First-principles data

- beta-Si3N4, C_N defect, charge 0, spin 1/2, on the N site with 3 Si at a mean 1.73 Å, about C3h symmetry, nucleus: N with 3 Si at 1.73 Å, 5.79 Å from the atom with the most spin, mean of 2 alike: r²SCAN on HSE06 geometries (remark: in a test radical the isotropic part was over 25% off the all-electron value) ¹⁴N Fermi contact hyperfine constant 0.44 MHz, ¹⁴N anisotropic hyperfine constant b (A∥ = a + 2b) 0.24 MHz